Q: What does DFT-r2SCAN give for LaGeSbO₆ (P312) (at 600 K)?
A: The frequency below which heat is carried in 100 nm grains (50%) is 81 cm-1 and the frequency below which heat is carried in 100 nm grains (90%) is 306 cm-1.

Q: What does DFT-r2SCAN give for BaPd₂S₄ (P2₁/m) (at 600 K)?
A: The frequency below which heat is carried in 100 nm grains (50%) is 47 cm-1 and the frequency below which heat is carried in 100 nm grains (90%) is 162 cm-1.

Task: estimate the r2SCAN+U result for Mg₂FeAsO₆ (R3) (at 600 K).
Answer: frequency below which heat is carried in 100 nm grains (50%) 116 cm-1 and frequency below which heat is carried in 100 nm grains (90%) 255 cm-1

Q: What does DFT-r2SCAN give for YScS₃ (Pnma) (at 300 K)?
A: The frequency below which heat is carried in 100 nm grains (50%) is 75 cm-1 and the frequency below which heat is carried in 100 nm grains (90%) is 253 cm-1.

Q: What does r2SCAN+U give for Fe₁₄O₁₅ (P-1) (at 600 K)?
A: The frequency below which heat is carried in 100 nm grains (50%) is 73 cm-1 and the frequency below which heat is carried in 100 nm grains (90%) is 200 cm-1.

Q: What does DFT-r2SCAN give for stannite-type Cu₂FeGeS₄ (at 600 K)?
A: The frequency below which heat is carried in 100 nm grains (50%) is 52 cm-1 and the frequency below which heat is carried in 100 nm grains (90%) is 112 cm-1.

Task: estimate the DFT-r2SCAN result for PtN2 (Pa-3) (at 300 K).
Answer: frequency below which heat is carried in 100 nm grains (50%) 158 cm-1 and frequency below which heat is carried in 100 nm grains (90%) 524 cm-1

Q: What does r2SCAN+U give for Ag₂NiPdO₄ (P2/m) (at 300 K)?
A: The frequency below which heat is carried in 100 nm grains (50%) is 128 cm-1 and the frequency below which heat is carried in 100 nm grains (90%) is 242 cm-1.

Task: estimate the r2SCAN+rVV10 result for Ba₂Sn₃S₈ (C2/m) (at 300 K).
Answer: frequency below which heat is carried in 100 nm grains (50%) 40 cm-1 and frequency below which heat is carried in 100 nm grains (90%) 113 cm-1

Q: What does r2SCAN+rVV10 give for BaCa₄Se₅ (C2/m) (at 300 K)?
A: The frequency below which heat is carried in 100 nm grains (50%) is 69 cm-1 and the frequency below which heat is carried in 100 nm grains (90%) is 135 cm-1.

Task: estimate the DFT-r2SCAN result for Ca3Ga2P4 (Pnnm) (at 600 K).
Answer: frequency below which heat is carried in 100 nm grains (50%) 67 cm-1 and frequency below which heat is carried in 100 nm grains (90%) 190 cm-1

Task: estimate the DFT-r2SCAN result for AgCoCr4Se8 (F-43m) (at 600 K).
Answer: frequency below which heat is carried in 100 nm grains (50%) 44 cm-1 and frequency below which heat is carried in 100 nm grains (90%) 118 cm-1